1. amorphous phase of In-Ga-Zn-O with 1:2:1 cation stoichiometry, O atom (bonded to 1 In, 1 Ga and 1 Zn; 2.64 Å from the defect) at an O vacancy holding two H (charge 0; as two H on metals; the missing O was bonded to 2 Ga and 1 Zn; nearest metals Ga at 1.7 Å, Zn at 2.6 Å, Ga at 2.6 Å, Ga at 3.1 Å and Ga at 3.1 Å): HSE06 on r2SCAN geometries (remark: such values missed their lab check; a learned potential made the glass; includes a lasting rearrangement of the glass) ¹⁷O quadrupolar coupling constant C_Q 5.56 MHz
2. the gas-phase ligand exchange SiH2ClCH3 + BH3 → SiH3Cl + BH2CH3: ωB97X-D3(BJ) ΔS‡ (298 K, 1 bar, singlet path, vs. separated reactants) -158.2 J/(mol K), zero-point energy of the singlet transition state relative to the separated reactants 19.3 kJ/mol
3. single Y atom adsorbed on monolayer WS2: transition-state theory on rev-vdW-DF2 (remark: the same calculation in r2SCAN+rVV10 missed its lab check on barriers; assumes that the spin changes freely along the path; the prefactor is assumed, and may be tenfold off) adatom hop rate per path along the easy diffusion direction at 25 °C 25000 s⁻¹, adatom hop rate per path along the easy diffusion direction at 100 °C 1.5e+06 s⁻¹, adatom hop rate per path along the easy diffusion direction at 250 °C 1.8e+08 s⁻¹, adatom hop rate per path along the easy diffusion direction at 400 °C 2.7e+09 s⁻¹
4. the gas-phase oxidative addition RuCl4 + HI → RuHCl4I: ωB97X-D3(BJ) (ωB97X-V for some structures) (remark: a ground state's spin is unsure; spin-contaminated; a species has a lower, rearranged form) ΔS of reaction at 1 bar and 298 K -124.3 J/(mol K), ΔZPVE from reactants to products 7.5 kJ/mol
5. bixbyite In2O3 (Ia-3, #206), nitrogen substitutional on oxygen, total magnetic moment 0 μB for q = +1 and 1 μB for q = 0: hybrid DFT (HSE06) (remark: one charge is never the lowest (negative U)) (+/0) donor level above the valence band 1.46 eV, (+/0) donor level below the conduction band 1.15 eV
6. gaseous Ni(OH)(iPr-amd), name: (N,N'-diisopropylacetamidinato)(hydroxo)nickel: ωB97M-V//ωB97X-D3(BJ) (remark: the singlet is spin-contaminated, so the true gap may differ much) ΔE_elec(singlet − triplet) 0.36 eV
7. SiO2 on diamond(111), Si atom (bonded to 4 O at 1.61 to 1.62 Å; 4.5 Å into the amorphous SiO2 from the interface) in a stack: hybrid DFT (HSE06) (remark: one small model of the interface) IAO partial charge on Si in the ground state 1.86 e
8. amorphous phase of In-Ga-Zn-O with 2:3:1 cation stoichiometry, In atom (bonded to 6 O; 3.12 Å from the defect) at an O vacancy with one H 6.0 Å away (charge -1; as H on metal; the missing O was bonded to 1 In and 2 Ga; the metals nearest to the vacant site are In at 2.0 Å, Zn at 2.3 Å, Ga at 2.5 Å, Ga at 3.0 Å and In at 3.1 Å): LAK on r2SCAN geometries (remark: such values missed their lab check, which had only other elements; a learned potential made the glass; it may ionize in a larger cell; metals trap two of the electrons, and in HSE06 such forms are almost never as stable as charge +1) ¹¹⁵In quadrupolar coupling constant C_Q 222 MHz
9. 4H-SiC, aluminum in an interstitial position, 4H phase, 1 × 10^20 cm^-3 of defects with charge +1, ignoring phonon scattering by free carriers: PBEsol (partly with r2SCAN force constants) + T-matrix and Boltzmann transport (remark: the same calculation in r2SCAN missed its lab check on dopants that give free carriers; the defect's scattering is probably a little low; from a small supercell, whose images affect the defect strongly) κL (⊥ c, 300 K) 179 W m-1 K-1, lattice contribution to the thermal conductivity in the c direction at room temperature 169 W m-1 K-1
10. Ti (P63/mmc, #194), unsupported (0001) film with a thickness of 0.46 nm, made, number of atomic layers: 2, T: 300 K, transport axis: [1-100]: DFT (r2SCAN) (remark: not checked against measurements; magnetic here, unlike the bulk, perhaps spuriously) ballistic conductance per unit width at E − EF = -0.2 eV 3.08 G₀/nm, ballistic conductance per unit width at E − EF = -0.1 eV 2.38 G₀/nm, ballistic conductance per unit width at E − EF = +0.1 eV 2.70 G₀/nm, ballistic conductance per unit width at E − EF = +0.2 eV 2.90 G₀/nm
11. non-crystalline Ga-Zn oxide of metal composition Ga:Zn = 2:1, O atom (neighbours Ga at 1.82 Å (which has 4 O), Ga at 1.84 Å (4 O), Ga at 1.99 Å (5 O)), no defects, quench #3, broadening = 1 eV, energy calibrated to expt. ZnO peak: r2SCAN with half a core hole (remark: such values missed their lab check; a learned potential made the glass) oxygen K-edge XAS onset (0.25 Mb cross-section threshold) 533.11 eV, O K-edge XAS centroid (528–548 eV) 539.44 eV, location of the 1st of 2 maxima in the O K-edge absorption cross-section 536.6 eV, O K-edge XAS peak position (peak 2 of 2) 541.8 eV
12. non-crystalline In-Ga oxide of metal composition In:Ga = 2:1, Ga atom (bonded to 5 O; 3.74 Å from the defect) at an O vacancy (charge 0; the missing O was bonded to 2 In and 2 Ga; nearest metals In at 1.8 Å, Ga at 1.8 Å, In at 2.1 Å, Ga at 2.3 Å and Ga at 3.7 Å): DFT (r2SCAN) (remark: not checked against measurements; a learned potential made the glass; with the core hole its sign may differ) ΔEB(Ga 1s, initial state) with respect to the pristine-film Ga average -0.16 eV, ΔEB(Ga 1s, initial state) with respect to the same site in the defect-free cell -0.04 eV